When the gas-phase ion-pair formation e⁻ + SiCl2(OMe) → SiCl2⁻ + OCH3⁺ (rearranged) + e⁻ is calculated with PBE0-D3(BJ)//ωB97X-D3(BJ) (remark: not checked against measurements), the thermochemical threshold at 0 K is 9.06 eV.
When the gas-phase dissociative ionization e⁻ + Ti(NH2)(NMe2)2 → Ti(NH2)(NMe2)⁺ + NMe2 + 2 e⁻ is calculated with ωB97M-V//ωB97X-D3(BJ) (remark: not checked against measurements), the thermochemical threshold at 0 K is 9.52 eV.
When the gas-phase dissociative electron attachment e⁻ + Fe(OH)(Me-amd) → Fe(Me-amd)⁻ + OH (Me-amd: N,N'-dimethylacetamidinato) is calculated with r2SCAN-D4//ωB97X-D3(BJ) (remark: not checked against measurements), the thermochemical threshold at 0 K is 4.17 eV.
We ran r2SCAN-D4//ωB97X-D3(BJ) on dissociative electron attachment to gas-phase MoCl$_{3}$Br$_{2}$ yielding MoCl$_{2}$Br$_{2}$⁻ + Cl (remark: not checked against measurements) and found that its thermochemical threshold at 0 K is -0.55 eV.
When the gas-phase dissociative ionization e⁻ + Si(NH2)(OMe) → Si(NH2) + OCH3⁺ (rearranged) + 2 e⁻ is calculated with ωB97M-V//ωB97X-D3(BJ) (remark: not checked against measurements), the thermochemical threshold at 0 K is 11.80 eV.
We ran r2SCAN-D4//ωB97X-D3(BJ) on the reaction SbOCl(g) + e⁻ → SbCl(g) + O⁻(g) (remark: not checked against measurements) and found that its thermochemical threshold at 0 K is 3.03 eV.
We ran PBE0-D3(BJ)//ωB97X-D3(BJ) on the gas-phase dissociative ionization e⁻ + n-C3F7 → C2F5 + CF2⁺ + 2 e⁻ (parent molecule: heptafluoropropyl radical) (remark: not checked against measurements) and found that its thermochemical threshold at 0 K is 13.55 eV.
We ran CCSD(T)//ωB97X-D3(BJ) on dissociative electron attachment to gas-phase MgF$_{2}$ yielding MgF⁻ + F (remark: not checked against measurements) and found that its thermochemical threshold at 0 K is 4.67 eV.
When the I⁻ + CoO⁺ ion-pair channel of gas-phase CoOI under electron impact is calculated with CCSD(T)//ωB97X-D3(BJ) (remark: not checked against measurements), the thermochemical threshold at 0 K is 8.50 eV.
When the gas-phase dissociative ionization e⁻ + AsH2(NHMe) → AsH2⁺ + NHMe + 2 e⁻ is calculated with ωB97M-V//ωB97X-D3(BJ) (remark: not checked against measurements), the thermochemical threshold at 0 K is 11.80 eV.
We ran CCSD(T)//ωB97X-D3(BJ) on the gas-phase dissociative electron attachment e⁻ + tBuBr → CH3CBrCH3 + CH3⁻ (parent molecule: tert-butyl bromide) (remark: not checked against measurements) and found that its thermochemical threshold at 0 K is 3.69 eV.
We ran ωB97M-V//ωB97X-D3(BJ) on the gas-phase dissociative electron attachment e⁻ + GaH2Ph → GaHPh + H⁻ (remark: not checked against measurements) and found that its thermochemical threshold at 0 K is 2.70 eV.
We ran PBE0-D3(BJ)//ωB97X-D3(BJ) on the gas-phase dissociative ionization e⁻ + SnH2(tBu) → SnH2⁺ (as loosely held pieces) + tBu + 2 e⁻ (remark: not checked against measurements) and found that its thermochemical threshold at 0 K is 9.04 eV.
We ran r2SCAN-D4//ωB97X-D3(BJ) on the gas-phase EI fragmentation of GaH$_{3}$(PH$_{3}$) giving [GaH$_{3}$]⁺ (a loose complex of fragments) + PH$_{3}$ + 2e⁻ (remark: not checked against measurements) and found that its thermochemical threshold at 0 K is 10.72 eV.
We ran CCSD(T)//ωB97X-D3(BJ) on the gas-phase dissociative ionization e⁻ + GeEtCl → GeCl⁺ + C2H5 + 2 e⁻ (remark: not checked against measurements) and found that its thermochemical threshold at 0 K is 9.95 eV.
When the gas-phase dissociative electron attachment e⁻ + Ni(dmap)2 → Ni(dmap) + dmap⁻ (dmap: 1-dimethylamino-2-propoxo) is calculated with B2GP-PLYP-D3(BJ)//ωB97X-D3(BJ) (remark: not checked against measurements; spin-contaminated; an electronic state is unsure), the thermochemical threshold at 0 K is 3.49 eV.